First-principles data

With ωB97M-V//ωB97X-D3(BJ), we obtain for gaseous ReF4⁻ (triplet, anion of: rhenium tetrafluoride) (remark: a ground state's spin is unsure) an electronic spin-state splitting E_quintet − E_triplet of 0.01 eV.

With ωB97M-V//ωB97X-D3(BJ), we obtain for gaseous RhOBr (name: bromooxorhodium) an electronic spin-state splitting E_quintet − E_triplet of 0.54 eV.

With B2GP-PLYP-D3(BJ)//ωB97X-D3(BJ), we obtain for gaseous Nb(NMe2)2⁻ (triplet, anion of: bis(dimethylamido)niobium) (remark: spin-contaminated) an electronic spin-state splitting E_quintet − E_triplet of 0.20 eV.

With r2SCAN-D4//ωB97X-D3(BJ), we obtain for gaseous WCl2(NH2)⁻ (triplet, anion of: amidodichlorotungsten) (remark: a ground state's spin is unsure) an electronic spin-state splitting E_quintet − E_triplet of 0.01 eV.

With r2SCAN-D4//ωB97X-D3(BJ), we obtain for gaseous WH2Cl⁺ (triplet, cation of: chlorodihydridotungsten) an electronic spin-state splitting E_quintet − E_triplet of 0.28 eV.

With r2SCAN-D4//ωB97X-D3(BJ), we obtain for gaseous Ti(C5Me5)⁻ (triplet, anion of: (pentamethylcyclopentadienyl)titanium) (remark: a ground state's spin is unsure) an electronic spin-state splitting E_quintet − E_triplet of -0.09 eV.

Calculations on gaseous Ru(EtCp)⁻ (triplet, anion of: (ethylcyclopentadienyl)ruthenium) with ωB97M-V//ωB97X-D3(BJ) (remark: a ground state's spin is unsure) yield an electronic spin-state splitting E_quintet − E_triplet of -0.06 eV.

With B2GP-PLYP-D3(BJ)//ωB97X-D3(BJ), we obtain for gaseous Ru(NH2)2 (name: diamidoruthenium) (remark: a ground state's spin is unsure) an electronic spin-state splitting E_quintet − E_triplet of 0.16 eV.

Calculations on gaseous Ta(SH) (name: (sulfanyl)tantalum) with r2SCAN-D4//ωB97X-D3(BJ) (remark: a ground state's spin is unsure) yield an electronic spin-state splitting E_quintet − E_triplet of 0.00 eV.

With r2SCAN-D4//ωB97X-D3(BJ), we obtain for gaseous WS (name: tungsten monosulfide) (remark: a ground state's spin is unsure) an electronic spin-state splitting E_quintet − E_triplet of -0.31 eV.

With B2GP-PLYP-D3(BJ)//ωB97X-D3(BJ), we obtain for gaseous RhF(NH2)⁺ (triplet, cation of: amidofluororhodium) (remark: a ground state's spin is unsure; spin-contaminated) an electronic spin-state splitting E_quintet − E_triplet of 0.18 eV.

With ωB97M-V//ωB97X-D3(BJ), we obtain for gaseous WMe3⁻ (triplet, anion of: trimethyltungsten) (remark: spin-contaminated) an electronic spin-state splitting E_quintet − E_triplet of 0.25 eV.

Calculations on gaseous RuF2(NH2)⁺ (triplet, cation of: amidodifluororuthenium) with r2SCAN-D4//ωB97X-D3(BJ) yield an electronic spin-state splitting E_quintet − E_triplet of 0.18 eV.

Calculations on gaseous TaH (name: tantalum monohydride) with ωB97M-V//ωB97X-D3(BJ) (remark: a ground state's spin is unsure) yield an electronic spin-state splitting E_quintet − E_triplet of 0.19 eV.

Calculations on gaseous RhF5 (name: rhodium pentafluoride) with ωB97M-V//ωB97X-D3(BJ) yield an electronic spin-state splitting E_quintet − E_triplet of 0.52 eV.

With PBE0-D3(BJ)//ωB97X-D3(BJ), we obtain for gaseous Co(O)H2⁻ (triplet, anion of: dihydridooxocobalt) (remark: a ground state's spin is unsure) an electronic spin-state splitting E_quintet − E_triplet of -0.03 eV.

With B2GP-PLYP-D3(BJ)//ωB97X-D3(BJ), we obtain for gaseous ReF3 (name: rhenium trifluoride) an electronic spin-state splitting E_quintet − E_triplet of 0.24 eV.

With PBE0-D3(BJ)//ωB97X-D3(BJ), we obtain for gaseous WCp(NO) (name: (cyclopentadienyl)(nitrosyl)tungsten) (remark: a ground state's spin is unsure) an electronic spin-state splitting E_quintet − E_triplet of 0.13 eV and a ΔE_elec(singlet − triplet) of 0.17 eV.

Calculations on gaseous PdO2 (name: palladium dioxide) with r2SCAN-D4//ωB97X-D3(BJ) (remark: a ground state's spin is unsure) yield an electronic spin-state splitting E_quintet − E_triplet of 0.29 eV.

With ωB97M-V//ωB97X-D3(BJ), we obtain for gaseous Mo(MeCp)(CO)⁻ (triplet, anion of: carbonyl(methylcyclopentadienyl)molybdenum) (remark: a ground state's spin is unsure) an electronic spin-state splitting E_quintet − E_triplet of -0.09 eV.

With ωB97M-V//ωB97X-D3(BJ), we obtain for gaseous Nb(NH2)2⁻ (triplet, anion of: diamidoniobium) an electronic spin-state splitting E_quintet − E_triplet of 0.32 eV.

Calculations on gaseous OsCl3⁺ (triplet, cation of: osmium trichloride) with PBE0-D3(BJ)//ωB97X-D3(BJ) yield an electronic spin-state splitting E_quintet − E_triplet of 0.43 eV.

With B2GP-PLYP-D3(BJ)//ωB97X-D3(BJ), we obtain for gaseous WF2Cl⁻ (triplet, anion of: chlorodifluorotungsten) an electronic spin-state splitting E_quintet − E_triplet of 0.23 eV.

Calculations on gaseous Fe(C6H6) (name: (benzene)iron) with B2GP-PLYP-D3(BJ)//ωB97X-D3(BJ) yield an electronic spin-state splitting E_quintet − E_triplet of 0.59 eV.